Computed values

| Formula | System | Functional | Remark | Result |
|---|---|---|---|---|
| low-density amorphous structure of InGaZnO₄ at 5.53 grams per cubic centimetre | In atom (with a share of the trapped electrons; neighbours O at 2.15, 2.22, 2.32 and 2.33 Å; nearest metal In at 2.92 Å; 2.92 Å from the defect) at interstitial H (charge -1; as a hydroxyl; nearest metals In at 2.5 Å, In at 2.7 Å, Zn at 2.7 Å, In at 2.7 Å and In at 2.9 Å) | LAK ΔSCF on r2SCAN geometries | not checked against measurements; a learned potential made the glass; metals trap two of the electrons, and in HSE06 such forms are almost never as stable as charge +1; includes a lasting rearrangement of the glass; without the cell's charged background, about 0.2 eV higher per unit of positive charge | EB(In 3d) − ⟨EB(In 3d, defect-free film)⟩ -0.19 eV |
| amorphous In-Ga oxide (In:Ga = 1:1) | In atom (neighbours O at 2.03, 2.07, 2.09, 2.16 and 2.25 Å; nearest metal In at 3.15 Å; 2.83 Å from the defect) at interstitial H (charge +1; as a hydroxyl; nearest metals In at 2.6 Å, Ga at 2.8 Å, In at 2.8 Å, Ga at 3.0 Å and Ga at 3.0 Å) | HSE06 ΔSCF on r2SCAN geometries | not checked against measurements; a learned potential made the glass; without the cell's charged background, about 0.2 eV higher per unit of positive charge | EB(In 3d) − ⟨EB(In 3d, defect-free film)⟩ 0.46 eV |
| amorphous In-Ga mixed oxide with a molar In-to-Ga ratio of 2:1 | In atom (with a share of the trapped electrons; neighbours O at 2.15, 2.23, 2.24, 2.27 and 2.31 Å; nearest metal In at 2.79 Å; 1.99 Å from the defect) at an O vacancy (charge 0; the missing O was bonded to 3 In and 1 Ga; nearest metals In at 1.7 Å, In at 2.0 Å, Ga at 2.2 Å, In at 2.7 Å and Ga at 3.3 Å) | HSE06 ΔSCF on r2SCAN geometries | not checked against measurements; a learned potential made the glass; includes a lasting rearrangement of the glass | EB(In 3d) − ⟨EB(In 3d, defect-free film)⟩ 0.00 eV |
| amorphous In-Ga-Zn oxide (In:Ga:Zn = 1:4:1) | In atom (with a share of the trapped electrons; neighbours O at 2.11, 2.23, 2.27 and 2.46 Å; nearest metal Ga at 2.66 Å; 4.24 Å from the defect) at interstitial H (charge -1; as a hydroxyl; nearest metals Ga at 2.4 Å, Ga at 2.5 Å, Ga at 2.9 Å, In at 3.1 Å and Ga at 3.3 Å) | LAK ΔSCF on r2SCAN geometries | not checked against measurements; a learned potential made the glass; metals trap two of the electrons, and in HSE06 such forms are almost never as stable as charge +1; without the cell's charged background, about 0.2 eV higher per unit of positive charge | EB(In 3d) − ⟨EB(In 3d, defect-free film)⟩ -0.72 eV |
| amorphous indium gallium zinc oxide with an atomic ratio of In:Ga:Zn = 4:1:1 | In atom (with a share of the trapped electrons; neighbours O at 2.12, 2.14, 2.23 and 2.33 Å; nearest metal Zn at 2.57 Å; 2.33 Å from the defect) at interstitial H (charge -1; as a hydroxyl; nearest metals In at 2.3 Å, Zn at 2.4 Å, In at 2.6 Å, In at 2.7 Å and In at 3.4 Å) | LAK ΔSCF on r2SCAN geometries | not checked against measurements; a learned potential made the glass; it may ionize in a larger cell; metals trap two of the electrons, and in HSE06 such forms are almost never as stable as charge +1; includes a lasting rearrangement of the glass; without the cell's charged background, about 0.2 eV higher per unit of positive charge | EB(In 3d) − ⟨EB(In 3d, defect-free film)⟩ -0.77 eV |
| amorphous In-Ga oxide (In:Ga = 3:1) | In atom (neighbours O at 2.07, 2.14, 2.20, 2.21 and 2.27 Å; H at 1.83 Å; nearest metal In at 3.04 Å; 1.83 Å from the defect) at an O vacancy holding two H (charge 0; as two H on metals; the missing O was bonded to 3 In; nearest metals In at 1.9 Å, In at 2.1 Å, In at 2.1 Å, In at 3.7 Å and In at 3.7 Å) | LAK ΔSCF on r2SCAN geometries | not checked against measurements; a learned potential made the glass | EB(In 3d) − ⟨EB(In 3d, defect-free film)⟩ -0.39 eV |
| amorphous In-Ga-Zn oxide (In:Ga:Zn = 3:1:2) | In atom (neighbours O at 2.05, 2.14 and 2.15 Å; H at 1.80 and 2.18 Å; nearest metal Zn at 3.25 Å; 1.8 Å from the defect) at an O vacancy holding two H (charge 0; as two H on metals; the missing O was bonded to 2 In and 1 Ga; nearest metals In at 1.8 Å, Ga at 2.1 Å, In at 2.4 Å, Ga at 3.1 Å and Zn at 3.4 Å) | LAK ΔSCF on r2SCAN geometries | not checked against measurements; a learned potential made the glass; includes a lasting rearrangement of the glass | EB(In 3d) − ⟨EB(In 3d, defect-free film)⟩ 0.11 eV |
| amorphous In-Zn oxide (In:Zn = 2:1) | In atom (neighbours O at 2.11, 2.14, 2.20, 2.21, 2.22 and 2.28 Å; nearest metal In at 3.17 Å), defect-free, quenched sample 2 | LAK ΔSCF on r2SCAN geometries | not checked against measurements; a learned potential made the glass | EB(In 3d) − ⟨EB(In 3d, defect-free film)⟩ 0.04 eV |
| amorphous In₂O₃ | In atom (with a share of the trapped electrons; neighbours O at 2.10, 2.12, 2.18 and 2.30 Å; nearest metal In at 2.87 Å; 5.38 Å from the defect) at interstitial H (charge -1; as a hydroxyl; nearest metals In at 2.6 Å, In at 2.7 Å, In at 3.0 Å, In at 3.1 Å and In at 3.2 Å) | HSE06 ΔSCF on r2SCAN geometries | not checked against measurements; a learned potential made the glass; it may ionize in a larger cell; metals trap two of the electrons, and in HSE06 such forms are almost never as stable as charge +1; includes a lasting rearrangement of the glass; without the cell's charged background, about 0.2 eV higher per unit of positive charge | EB(In 3d) − ⟨EB(In 3d, defect-free film)⟩ -0.42 eV |
| amorphous indium gallium zinc oxide with an atomic ratio of In:Ga:Zn = 4:2:3 | In atom (with a share of the trapped electrons; neighbours O at 2.13, 2.13, 2.22 and 2.31 Å; nearest metal Ga at 2.57 Å; 3.84 Å from the defect) at interstitial H (charge -1; as a hydroxyl; nearest metals Zn at 2.4 Å, Zn at 2.6 Å, Ga at 2.7 Å, In at 2.8 Å and In at 2.8 Å) | HSE06 ΔSCF on r2SCAN geometries | not checked against measurements; a learned potential made the glass; metals trap two of the electrons, and in HSE06 such forms are almost never as stable as charge +1; without the cell's charged background, about 0.2 eV higher per unit of positive charge | EB(In 3d) − ⟨EB(In 3d, defect-free film)⟩ -0.38 eV |
| amorphous indium gallium zinc oxide with an atomic ratio of In:Ga:Zn = 2:1:3 | metal atom (of those within 4 Å) whose 1s level changes most at an O vacancy (charge +2) | LAK ΔSCF on r2SCAN geometries | not checked against measurements; a learned potential made the glass; without the cell's charged background, about 0.2 eV higher per unit of positive charge | mean In 3d core-level binding-energy shift over 4 In sites (relative to the In mean in the defect-free film) 0.07 eV; In 3d CLS (min. of 4 In sites, site BE minus average In BE in the defect-free film) -0.13 eV; highest In 3d core-level shift among 4 In sites, relative to the mean In 3d binding energy of the defect-free film 0.50 eV |
| amorphous In-Zn mixed oxide with a molar In-to-Zn ratio of 1:5 | In atom (with a share of the trapped electrons; neighbours O at 2.13, 2.14, 2.17 and 2.20 Å; nearest metal Zn at 2.68 Å; 2.29 Å from the defect) at an O vacancy (charge 0; the missing O was bonded to 1 In and 4 Zn; nearest metals Zn at 1.7 Å, Zn at 1.7 Å, In at 2.3 Å, Zn at 2.3 Å and Zn at 2.4 Å) | r2SCAN ΔSCF | not checked against measurements; a learned potential made the glass; it may ionize in a larger cell | EB(In 3d) − ⟨EB(In 3d, defect-free film)⟩ -0.31 eV |
| amorphous In-Ga-Zn oxide (In:Ga:Zn = 3:2:1) | In atom (neighbours O at 2.13, 2.19, 2.20 and 2.30 Å; H at 1.77 Å; nearest metal Ga at 2.92 Å; 1.77 Å from the defect) at an O vacancy holding one H (charge -1; as H on metal; the missing O was bonded to 2 In and 1 Zn; nearest metals In at 2.0 Å, Zn at 2.3 Å, In at 2.5 Å, Ga at 2.8 Å and Ga at 3.4 Å) | LAK ΔSCF on r2SCAN geometries | not checked against measurements; a learned potential made the glass; it may ionize in a larger cell; metals trap two of the electrons, and in HSE06 such forms are almost never as stable as charge +1; without the cell's charged background, about 0.2 eV higher per unit of positive charge | EB(In 3d) − ⟨EB(In 3d, defect-free film)⟩ 0.55 eV |
| amorphous indium gallium zinc oxide with an atomic ratio of In:Ga:Zn = 1:1:2 | In atom (neighbours O at 2.10, 2.17, 2.21, 2.21, 2.25 and 2.28 Å; nearest metal Zn at 3.01 Å), no defects, quench #6 | HSE06 ΔSCF on r2SCAN geometries | not checked against measurements; a learned potential made the glass | EB(In 3d) − ⟨EB(In 3d, defect-free film)⟩ 0.03 eV |
| amorphous indium gallium zinc oxide with an atomic ratio of In:Ga:Zn = 5:1:3 | In atom (with a share of the trapped electrons; neighbours O at 2.17, 2.21, 2.30, 2.34 and 2.39 Å; nearest metal Zn at 3.11 Å; 2.78 Å from the defect) at interstitial H (charge -1; as a hydroxyl; nearest metals Zn at 2.4 Å, In at 2.6 Å, In at 2.7 Å, In at 2.7 Å and In at 2.8 Å) | LAK ΔSCF on r2SCAN geometries | not checked against measurements; a learned potential made the glass; it may ionize in a larger cell; metals trap two of the electrons, and in HSE06 such forms are almost never as stable as charge +1; without the cell's charged background, about 0.2 eV higher per unit of positive charge | EB(In 3d) − ⟨EB(In 3d, defect-free film)⟩ -0.11 eV |
| amorphous In-Zn mixed oxide with a molar In-to-Zn ratio of 1:3 | In atom (with a share of the trapped electrons; neighbours O at 2.11, 2.18, 2.21 and 2.28 Å; nearest metal In at 3.02 Å; 1.96 Å from the defect) at an O vacancy (charge 0; the missing O was bonded to 3 In and 1 Zn; nearest metals In at 2.0 Å, In at 2.0 Å, In at 2.7 Å, Zn at 2.7 Å and Zn at 2.9 Å) | HSE06 ΔSCF on r2SCAN geometries | not checked against measurements; a learned potential made the glass; it may ionize in a larger cell | EB(In 3d) − ⟨EB(In 3d, defect-free film)⟩ -0.44 eV |
| amorphous In-Zn oxide (In:Zn = 1:1) | In atom (with a share of the trapped electrons; neighbours O at 2.25, 2.26, 2.31, 2.33 and 2.50 Å; nearest metal Zn at 3.04 Å; 2.6 Å from the defect) at interstitial H (charge -1; as a hydroxyl; nearest metals In at 2.6 Å, Zn at 2.6 Å, In at 2.6 Å, Zn at 2.7 Å and In at 2.9 Å) | LAK ΔSCF on r2SCAN geometries | not checked against measurements; a learned potential made the glass; it may ionize in a larger cell; metals trap two of the electrons, and in HSE06 such forms are almost never as stable as charge +1; without the cell's charged background, about 0.2 eV higher per unit of positive charge | EB(In 3d) − ⟨EB(In 3d, defect-free film)⟩ -0.31 eV |
| amorphous In-Zn mixed oxide with a molar In-to-Zn ratio of 5:1 | metal atom (of those within 4 Å) whose 1s level changes most at an O vacancy (charge +2) | HSE06 ΔSCF on r2SCAN geometries | not checked against measurements; a learned potential made the glass; without the cell's charged background, about 0.2 eV higher per unit of positive charge; some sites aren't minima in HSE06; some sites include a lasting rearrangement of the glass | mean In 3d core-level binding-energy shift over 7 In sites (relative to the In mean in the defect-free film) 0.44 eV; In 3d CLS (min. of 7 In sites, site BE minus average In BE in the defect-free film) -0.06 eV; highest In 3d core-level shift among 7 In sites, relative to the mean In 3d binding energy of the defect-free film 0.65 eV |
| amorphous In-Ga-Zn oxide (In:Ga:Zn = 2:1:1) | In atom (neighbours O at 2.07, 2.10, 2.15, 2.19 and 2.40 Å; nearest metal Zn at 3.31 Å; 3.0 Å from the defect) at interstitial H (charge +1; as a hydroxyl; nearest metals Zn at 2.3 Å, Zn at 2.3 Å, In at 2.6 Å, Ga at 2.8 Å and In at 3.0 Å) | LAK ΔSCF on r2SCAN geometries | not checked against measurements; a learned potential made the glass; without the cell's charged background, about 0.2 eV higher per unit of positive charge | EB(In 3d) − ⟨EB(In 3d, defect-free film)⟩ 0.65 eV |
| amorphous indium gallium zinc oxide with an atomic ratio of In:Ga:Zn = 5:1:6 | In atom (with a share of the trapped electrons; neighbours O at 2.10, 2.21, 2.26 and 2.60 Å; nearest metal In at 2.86 Å; 4.55 Å from the defect) at interstitial H (charge -1; as a hydroxyl; nearest metals Zn at 2.4 Å, Zn at 2.5 Å, In at 2.6 Å, In at 2.6 Å and In at 3.1 Å) | LAK ΔSCF on r2SCAN geometries | not checked against measurements; a learned potential made the glass; it may ionize in a larger cell; metals trap two of the electrons, and in HSE06 such forms are almost never as stable as charge +1; includes a lasting rearrangement of the glass; without the cell's charged background, about 0.2 eV higher per unit of positive charge | EB(In 3d) − ⟨EB(In 3d, defect-free film)⟩ -0.19 eV |
| amorphous indium gallium zinc oxide with an atomic ratio of In:Ga:Zn = 1:3:2 | In atom (with a share of the trapped electrons; neighbours O at 2.14 and 2.43 Å; nearest metal Ga at 3.01 Å; 2.57 Å from the defect) at interstitial H (charge -1; as a hydroxyl; nearest metals Ga at 2.4 Å, Ga at 2.4 Å, In at 2.6 Å, In at 2.6 Å and Ga at 3.0 Å) | LAK ΔSCF on r2SCAN geometries | not checked against measurements; a learned potential made the glass; it may ionize in a larger cell; metals trap two of the electrons, and in HSE06 such forms are almost never as stable as charge +1; without the cell's charged background, about 0.2 eV higher per unit of positive charge | EB(In 3d) − ⟨EB(In 3d, defect-free film)⟩ -0.53 eV |
| amorphous indium gallium zinc oxide with an atomic ratio of In:Ga:Zn = 1:3:6 | In atom (neighbours O at 2.03, 2.17, 2.26 and 2.32 Å; H at 1.76 Å; nearest metal Zn at 3.38 Å; 1.76 Å from the defect) at an O vacancy holding one H (charge -1; as H on metal; the missing O was bonded to 2 In, 1 Ga and 1 Zn; nearest metals In at 2.0 Å, Zn at 2.0 Å, Ga at 2.5 Å, In at 2.6 Å and Zn at 3.1 Å) | r2SCAN ΔSCF | not checked against measurements; a learned potential made the glass; the structure isn't a minimum in HSE06; metals trap two of the electrons, and in HSE06 such forms are almost never as stable as charge +1; includes a lasting rearrangement of the glass; without the cell's charged background, about 0.2 eV higher per unit of positive charge | EB(In 3d) − ⟨EB(In 3d, defect-free film)⟩ 0.12 eV |
| amorphous indium gallium zinc oxide with an atomic ratio of In:Ga:Zn = 10:1:1 | nearest metal to an H on metal at an O vacancy holding two H (charge 0) | HSE06 ΔSCF on r2SCAN geometries | not checked against measurements; a learned potential made the glass | mean In 3d core-level binding-energy shift over 7 In sites (relative to the In mean in the defect-free film) 0.02 eV; In 3d CLS (min. of 7 In sites, site BE minus average In BE in the defect-free film) -0.24 eV; highest In 3d core-level shift among 7 In sites, relative to the mean In 3d binding energy of the defect-free film 0.34 eV; 1σ width of the In 3d core-level shift (CLS) distribution for the 7 sites where that species is In 0.25 eV |